Q: What does DFT-r2SCAN give for La6Fe2Ga (Immm, no. 71)?
A: The G-modulus is 17 GPa and the E-modulus is 44 GPa.

Task: estimate the DFT-r2SCAN result for Fe4Rh3Pd (Im-3m, no. 229).
Answer: G-modulus 52 GPa

Q: What does DFT-r2SCAN give for InGa3N4 (P63mc, no. 186)?
A: The G-modulus is 93 GPa and the E-modulus is 239 GPa.

Q: What does DFT-r2SCAN give for Co4NiRh (P-6, no. 174)?
A: The G-modulus is 95 GPa and the E-modulus is 252 GPa.

Task: estimate the r²SCAN+rVV10 result for MgSn18S41 (P1, no. 1).
Answer: G-modulus 18 GPa and E-modulus 44 GPa

Task: estimate the r²SCAN+rVV10 result for CrTa8Nb7S8 (P4mm, no. 99).
Answer: G-modulus 63 GPa and E-modulus 158 GPa

Task: estimate the DFT-PBEsol result for Tl2SnS2 (P-3m1, no. 164).
Answer: G-modulus 15 GPa and E-modulus 38 GPa

Task: estimate the DFT-r2SCAN result for half-Heusler TiIrAs.
Answer: G-modulus 70 GPa and E-modulus 186 GPa

Task: estimate the DFT-r2SCAN result for cadmium carbodiimide (R-3m, no. 166).
Answer: G-modulus 24 GPa and E-modulus 65 GPa

Q: What does DFT-r2SCAN give for BaCuRuO5 (P42/mmc, no. 131)?
A: The G-modulus is 42 GPa and the E-modulus is 110 GPa.

Task: estimate the DFT-r2SCAN result for CaAu (Cmcm).
Answer: G-modulus 20 GPa and E-modulus 53 GPa

Task: estimate the r²SCAN+U result for Al2VO4 (Pmmn).
Answer: G-modulus 111 GPa and E-modulus 285 GPa

Q: What does r²SCAN+U give for MnTcO3 (R3c)?
A: The G-modulus is 81 GPa and the E-modulus is 215 GPa.

Task: estimate the r²SCAN+rVV10 result for Zn2TeSe (Pna21, no. 33).
Answer: G-modulus 27 GPa and E-modulus 70 GPa

Task: estimate the DFT-PBEsol result for HfTa2N4H2 (R-3m, no. 166).
Answer: G-modulus 84.3 GPa and E-modulus 199 GPa

Q: What does r²SCAN+U give for TiTaO4 (P21/c)?
A: The G-modulus is 51 GPa and the E-modulus is 140 GPa.

Task: estimate the DFT-r2SCAN result for aluminium monotelluride (R3m, no. 160).
Answer: G-modulus 12 GPa and E-modulus 29 GPa

Q: What does r²SCAN+rVV10 give for MoS4 (P1)?
A: The G-modulus is 14 GPa and the E-modulus is 35 GPa.

Q: What does DFT-r2SCAN give for Sc8FeRu3Cd4 (Pm-3m, no. 221)?
A: The G-modulus is 44 GPa and the E-modulus is 115 GPa.

Q: What does DFT-r2SCAN give for Na4SnTe4 (P-421c)?
A: The G-modulus is 7 GPa and the E-modulus is 19 GPa.

Q: What does r²SCAN+rVV10 give for Li3As (P63/mmc)?
A: The G-modulus is 33 GPa and the E-modulus is 77 GPa.

Q: What does DFT-r2SCAN give for FeRhAl2 (P4/mmm, no. 123)?
A: The G-modulus is 85 GPa and the E-modulus is 216 GPa.

Task: estimate the r²SCAN+U result for Mg4VO5 (R-3m, no. 166).
Answer: G-modulus 129 GPa and E-modulus 309 GPa

Task: estimate the DFT-r2SCAN result for Ba2CaIrO6 (Fm-3m, no. 225).
Answer: G-modulus 66 GPa and E-modulus 168 GPa

Q: What does DFT-r2SCAN give for SrCa2LaLuFe2Nb2As2N6S (I4mm, no. 107)?
A: The G-modulus is 53 GPa and the E-modulus is 134 GPa.

Q: What does DFT-r2SCAN give for Ba2La2MgIr2O12 (R-3, no. 148)?
A: The G-modulus is 56 GPa and the E-modulus is 143 GPa.

Task: estimate the DFT-r2SCAN result for BaClF5 (P21/m, no. 11).
Answer: G-modulus 13 GPa and E-modulus 34 GPa

Task: estimate the r²SCAN+rVV10 result for MgAuBi (F-43m, no. 216).
Answer: G-modulus 23 GPa and E-modulus 62 GPa

Q: What does DFT-r2SCAN give for Zr2Cr3Ni (Cmcm, no. 63)?
A: The G-modulus is 59 GPa and the E-modulus is 149 GPa.

Task: estimate the DFT-r2SCAN result for MnFe3Al8 (P42/mnm).
Answer: G-modulus 114.8 GPa and E-modulus 262 GPa

Task: estimate the DFT-r2SCAN result for Mn2NbSn (Fm-3m).
Answer: G-modulus 46 GPa and E-modulus 122 GPa

Task: estimate the r²SCAN+U+rVV10 result for Mn3Si2O9 (Cm, no. 8).
Answer: G-modulus 45 GPa and E-modulus 107 GPa